## Na2B4N5H (Pnma)
r2SCAN results
magnetic moment per atom: 0.00 μB/atom

## V3(PO4)2 (Pmna, #53)
r2SCAN+U results
remark: the magnetic order is undecided
magnetic moment per atom: 0.00 μB/atom

## SrIn2S4 (Fddd, #70)
r2SCAN+rVV10 results
magnetic moment per atom: 0.00 μB/atom

## BaAg2TiTe4 (I-42m, #121)
r2SCAN+rVV10 results
magnetic moment per atom: 0.00 μB/atom

## KFe12Sn6 (P-31m)
r2SCAN results
magnetic moment per atom: 1.64 μB/atom

## BaAl2HfO6 (C2/c, #15)
r2SCAN results
magnetic moment per atom: 0.00 μB/atom

## Rb7AsS2 (Cmcm, #63)
HSE06+D3 results
magnetic moment per atom: 0.00 μB/atom

## LiAlO2 (Pmmn)
r2SCAN results
magnetic moment per atom: 0.00 μB/atom